Simulation summary

## wurtzite AlN (P63mc), W on Al's site, charge 0, spin 3/2, about Cs symmetry, nucleus: N with 3 Al at 1.86 to 1.88 Å and 1 W at 2.18 Å, 2.18 Å from the atom with the most spin
DFT-HSE06 results
remark: the ground state is unsure
integrated p spin density inside the atomic PAW sphere: 0.058 electrons

## amorphous Ga-Zn oxide (Ga:Zn = 1:1), O atom (bonded to 1 Ga and 2 Zn at 1.83 to 1.99 Å), defect-free, quenched sample 6
LAK on r²SCAN geometries results
remark: such values missed their lab check; a learned potential made the glass; the sign means little, as η is near 1
¹⁷O QCC (C_Q): -3.71 MHz

## diamond-cubic germanium, indium-vacancy complex (v$_{Ge}$–In$_{Ge}$), spin magnetic moments of 0 and 1 μB in charge states -1 and -2, respectively
DD-r²SCAN results
remark: it has rearranged away from the named sites; the spin is unsure; depends on the cell's size
mass-weighted atomic displacement between the relaxed -1 and -2 charge states: 0.61 amu^½ Å
largest shift in atomic position between the relaxed -1 and -2 charge states: 0.02 angstrom

## clean (111) surface of aluminum, surface Al atom (bonded to 9 Al, and to O of the adsorbate; level with the adsorbate-free surface's top heavy atom; one of 2 alike) beside reacted H2O2 (split into H2O (on Al) and O (on Al)), at a coverage of 0.91/nm²
PBEsol ΔSCF on r²SCAN+rVV10 geometries results
remark: its lab check passed, but had no case like this; other products may be lower
binding energy of the Al 2p3/2 photoemission line (zero at the Fermi level, calibrated using one measured line): 73.11 eV
Al 2p3/2 relative binding energy (substrate line set to zero): 0.46 eV

## thermal ALD of Ir on Ir(100) using Ir(C$_2$H$_4$)$_2$(acac) and H$_2$, doses: 10 Pa for 2 s then 100 Pa for 10 s, with 5 s purges, acac: acetylacetonate
a mean-field microkinetic model on r²SCAN+rVV10//rev-vdW-DF2 (worse than guessing on published processes) results
remark: this model missed its lab check; depends on steps whose barriers are unknown; the precursor already loosens a ligand as it lands; the model has no sink for the precursor's carbon, so any that stays limits growth; self-limited growth
net Ir deposition per ALD cycle at 200 °C: 0.20 atoms/nm²
net Ir deposition per ALD cycle at 300 °C: 0.75 atoms/nm²
net Ir deposition per ALD cycle at 400 °C: 0.80 atoms/nm²

## polar orthorhombic (Pca21) ZrO$_2$ with Sc on 12.5% of the cation sites and compensating vacancies on 3.12% of the O sites, (111) film, biaxial strain ε = 0%, one Zr$_{28}$Sc$_4$O$_{62}$ quasirandom cell, lowest-lying unconstrained +P to −P path found, 32 f.u.
r²SCAN+rVV10 results
remark: the polar phase is strongly distorted
cell volume per cation at the saddle point: 33.71 Å³
theoretical VBM–CBM gap (at the transition state): 4.21 eV

## a Si dangling bond (backed by three N) near the interface of SiO2 on Si3N4, 6.8 Å into the amorphous Si3N4 from interface 1, total charge 0, reaction: Si-H → bare Si + H on a nearby anion
RPBE results
remark: one path at one site in one model; not checked against measurements
forward energy barrier: 2.37 eV
back-reaction barrier, E$_b$,rev: 0.55 eV
ΔE = E$_{final}$ − E$_{initial}$: 1.82 eV

## hexagonal boron nitride, nitrogen-site carbon paired with boron-site carbon (C$_{N}$–C$_{B}$), at the measured lattice, charge -1, spin 1/2, about C2v symmetry, nucleus: B with 3 N at 1.44 to 1.46 Å, 2.49 Å from the atom with the most spin, mean of 2 alike
r²SCAN on HSE06 geometries results
remark: in a test radical the isotropic part was over 25% off the all-electron value
a$_{iso}$(¹¹B): 4.98 MHz
¹¹B anisotropic hyperfine constant b (A∥ = a + 2b): 1.98 MHz

## HfZrO$_4$ (HZO) (Pc), zirconium-site lanthanum paired with hafnium-site gallium (La$_{Zr}$–Ga$_{Hf}$), polar orthorhombic phase, Hf and Zr in alternate (001) planes, charge -1, spin 1/2, about C1 symmetry, nucleus: O with 1 Hf at 2.12 Å, 1 O at 2.13 Å and 2 Zr at 2.15 to 2.19 Å, with the most spin
DD-PBE0 on HSE06 geometries results
remark: this charge is never the stable one
Fermi contact hyperfine coupling a$_{iso}$ of ¹⁷O: -63.9 MHz
¹⁷O anisotropic hfi parameter (A∥ − a)/2: -81.9 MHz
e²qQ/h for ¹⁷O: -7.35 MHz
N↑ − N↓ in the atom's Voronoi cell: 0.497 electrons

## atomic C adsorbed on Si-terminated NiSi2(111) precovered with 15.6 Si per nm², 1.15 nm² cell
r²SCAN+rVV10//rev-vdW-DF2 results
remark: the same calculation in rev-vdW-DF2 missed its lab check on clean surfaces; the surface itself rearranges; an adsorbed state may be short-lived
formation energy relative to CH$_4$(g) and H$_2$(g): 3.26 eV
E$_{ads}$ − E$_{ads}$(clean surface), positive if weaker: -0.43 eV

## clean Si(111)(2×2) with adatoms, band of the Si-B stretch of BH2 bonded to Si (one mode per cell) at the reacting site after the step BH3(g) → BH2* + H* (at an adatom and the nearest rest atom (bare Si and bare Si)), cell area 1.5 nm²
rev-vdW-DF2 results
remark: the product may have lower forms
mean bond distance of the stretching bonds: 1.981 angstrom

## the reaction Al(N(CH3)2)(Cp)* → Al(Cp)* + N(CH3)2* on Al-terminated NiAl(100)
RPBE//rev-vdW-DF2 results
remark: an adsorbate's ring lies on the surface, and has nearly left its metal
barrier height from the adsorbed reactant to the transition state: 1.07 eV

## third transition state in the aqueous cleavage of the Ge-O bond of Ge(GeH3)2(OH)-OGeH3 (a cluster model of germanium's native oxide) by H3PO4, 3 further explicit waters, etchant at 1 mol/L, associative path; at this point: Ge-O breaks and 2 H transfers
B3LYP-D4/C-PCM results
Ge(central)–O(leaving) bond length: 2.688 angstrom
magnitude of the imaginary vibrational frequency: 626 cm⁻¹

## NH$_2$ adsorbed on ethylbenzene-precovered Mo(321) (1.2 PhEt/nm²), 1.67 nm² cell, PhEt: ethylbenzene
RPBE//rev-vdW-DF2 results
remark: the same calculation in rev-vdW-DF2 missed its lab check on clean surfaces
formation energy relative to NH$_3$(g) and H$_2$(g): -1.28 eV

## an adatom of Ti on free-standing monolayer WSe2 (2H) under 2% biaxial tension
DFT-HSE06 results
remark: a charge is only barely stable
stable charge state at midgap Fermi level: 0.00 e
maximum stable defect charge q$_{max}$: 2 e
minimum stable defect charge q$_{min}$: 0.00 e

## Ir segregated to the coincidence interface between Mo(001) and TiN(001), solute on an Mo site 3.1 Å from the interface, one per 0.79 nm², 8:9 cell match, 45° rotation, TiN strain -0.7% and -0.7%
DFT-r2SCAN results
remark: not checked against measurements; an idealized interface, with no sites tried inside the TiN
segregation energy from substitutional solution in bulk molybdenum (negative when the solute is bound): -1.30 eV